First-principles data

We ran r²SCAN on Ga3Zr2 (space group Fdd2) and found that its nearest-neighbour spacing d(Ga–Ga) is 2.59 Å and its minimum Zr–Ga interatomic distance is 2.83 Å.
When In2NiYb (space group Cmcm) is calculated with r²SCAN, the minimum Ni–In interatomic distance is 2.66 Å and the minimum Yb–Ni interatomic distance is 2.89 Å.
We ran r²SCAN on Pd2La6N (space group P21/c) and found that its minimum La–N interatomic distance is 2.54 Å and its minimum La–Pd interatomic distance is 2.94 Å.
When Au2PtBa6P (space group R3) is calculated with r²SCAN, the minimum Ba–P interatomic distance is 3.17 Å, the minimum Ba–Pt interatomic distance is 3.18 Å and the minimum Ba–Au interatomic distance is 3.28 Å.
When CaAg2SnS4 (space group I222) is calculated with r²SCAN, the minimum Sn–S interatomic distance is 2.41 Å, the minimum Ag–S interatomic distance is 2.45 Å and the minimum Ca–S interatomic distance is 2.87 Å.
We ran r²SCAN on NpAc3Ca2N6 (space group P-1) and found that its minimum Np–N interatomic distance is 2.08 Å, its minimum Ac–N interatomic distance is 2.54 Å and its minimum Ca–N interatomic distance is 2.58 Å.
We ran r²SCAN on OsScCaO6 (space group P-31c) and found that its minimum Os–O interatomic distance is 1.88 Å, its minimum Sc–O interatomic distance is 2.09 Å and its minimum Ca–O interatomic distance is 2.37 Å.
When Pd5CaSi2 (space group Immm) is calculated with r²SCAN, the minimum Pd–Si interatomic distance is 2.35 Å and the minimum Ca–Pd interatomic distance is 3.22 Å.
When Y2CoB10 (space group Pbam) is calculated with r²SCAN, the nearest-neighbour spacing d(B–B) is 1.65 Å, the minimum Co–B interatomic distance is 2.06 Å and the minimum Y–B interatomic distance is 2.82 Å.
We ran r2SCAN+rVV10 on C20H30N2O6P2 (space group P-1) and found that its minimum C–H interatomic distance is 1.08 Å, its minimum C–N interatomic distance is 1.33 Å, its nearest-neighbour spacing d(C–C) is 1.39 Å, its minimum C–O interatomic distance is 1.46 Å and its minimum P–O interatomic distance is 1.48 Å.
When C14H8Cl2 (space group P-1) is calculated with r2SCAN+rVV10, the minimum C–H interatomic distance is 1.08 Å, the nearest-neighbour spacing d(C–C) is 1.37 Å and the minimum C–Cl interatomic distance is 1.74 Å.
When Sc3Zn2Ga (space group P-3m1) is calculated with r²SCAN, the minimum Sc–Zn interatomic distance is 2.82 Å and the minimum Sc–Ga interatomic distance is 2.88 Å.
We ran r²SCAN on Ga2WZr6 (space group P-62m) and found that its minimum Zr–W interatomic distance is 2.72 Å and its minimum Zr–Ga interatomic distance is 2.85 Å.
When MgPbCsCl6 (space group P312) is calculated with r2SCAN+rVV10, the minimum Mg–Cl interatomic distance is 2.51 Å, the minimum Pb–Cl interatomic distance is 2.71 Å and the minimum Cs–Cl interatomic distance is 3.43 Å.
When Bi3LiO4At2 (space group Amm2) is calculated with r²SCAN, the minimum Li–O interatomic distance is 2.11 Å, the minimum Bi–O interatomic distance is 2.26 Å and the minimum Bi–At interatomic distance is 3.57 Å.
We ran r²SCAN on AuPt12Mn3 (space group P4/mmm) and found that its minimum Mn–Pt interatomic distance is 2.74 Å, its nearest-neighbour spacing d(Pt–Pt) is 2.76 Å and its minimum Pt–Au interatomic distance is 2.77 Å.
When Sr5Ag5Zn2 (space group C2/m) is calculated with r²SCAN, the minimum Ag–Zn interatomic distance is 2.66 Å, the nearest-neighbour spacing d(Ag–Ag) is 2.98 Å, the minimum Sr–Ag interatomic distance is 3.26 Å and the minimum Sr–Zn interatomic distance is 3.28 Å.
When In4BiTe3 (space group I4/mmm) is calculated with r2SCAN+rVV10, the minimum In–Te interatomic distance is 3.09 Å and the minimum Bi–In interatomic distance is 3.10 Å.
When CoLiRb2H6 (space group P-3m1) is calculated with r²SCAN, the minimum Co–H interatomic distance is 1.56 Å, the minimum Li–H interatomic distance is 1.94 Å and the minimum Rb–H interatomic distance is 2.93 Å.
When BiAu2BaAs (space group P21/m) is calculated with r2SCAN+rVV10, the minimum Au–As interatomic distance is 2.52 Å, the minimum Au–Bi interatomic distance is 2.97 Å and the minimum Ba–Au interatomic distance is 3.23 Å.
We ran r2SCAN+rVV10 on OsF5 (space group P21/c) and found that its minimum Os–F interatomic distance is 1.83 Å.
When AuNaH2 (space group R-3m) is calculated with r²SCAN, the minimum Au–H interatomic distance is 1.63 Å and the minimum Na–H interatomic distance is 2.28 Å.
We ran r2SCAN+U on LiVH2P2O8 (space group P21212) and found that its minimum H–O interatomic distance is 1.00 Å, its minimum P–O interatomic distance is 1.52 Å, its minimum Li–O interatomic distance is 1.96 Å and its minimum V–O interatomic distance is 1.97 Å.
We ran r²SCAN on Ta2ScRb3O8 (space group P-3m1) and found that its minimum Ta–O interatomic distance is 1.80 Å, its minimum Sc–O interatomic distance is 2.13 Å and its minimum Rb–O interatomic distance is 2.65 Å.
We ran r²SCAN on Nb2VCo3 (space group P63/mmc) and found that its nearest-neighbour spacing d(Co–Co) is 2.37 Å, its minimum V–Co interatomic distance is 2.40 Å and its minimum Nb–Co interatomic distance is 2.76 Å.
When Ru4BiY3O14 (space group R-3m) is calculated with r²SCAN, the minimum Ru–O interatomic distance is 2.00 Å, the minimum Y–O interatomic distance is 2.19 Å and the minimum Bi–O interatomic distance is 2.27 Å.
We ran r²SCAN on ZnRh3Mg4 (space group I4/mmm) and found that its minimum Mg–Rh interatomic distance is 2.65 Å and its minimum Mg–Zn interatomic distance is 2.73 Å.
When PaAcCs2S4 (space group P2/m) is calculated with r2SCAN+rVV10, the minimum Pa–S interatomic distance is 2.82 Å, the minimum Ac–S interatomic distance is 2.98 Å and the minimum Cs–S interatomic distance is 3.44 Å.
We ran r2SCAN+rVV10 on PuTh2Tl3Te6 (space group C2/m) and found that its minimum Th–Te interatomic distance is 3.16 Å, its minimum Pu–Te interatomic distance is 3.19 Å and its minimum Tl–Te interatomic distance is 3.42 Å.
We ran r²SCAN on YRh2Ga (space group P4/mmm) and found that its minimum Rh–Ga interatomic distance is 2.78 Å and its minimum Y–Rh interatomic distance is 2.78 Å.
We ran r2SCAN+U on PuCa3Cs4Cl12 (space group Im-3m) and found that its minimum Ca–Cl interatomic distance is 2.67 Å, its minimum Pu–Cl interatomic distance is 2.81 Å and its minimum Cs–Cl interatomic distance is 3.87 Å.
We ran r²SCAN on CoCrB (space group Fmmm) and found that its nearest-neighbour spacing d(B–B) is 2.09 Å, its minimum Co–B interatomic distance is 2.14 Å and its minimum Cr–B interatomic distance is 2.22 Å.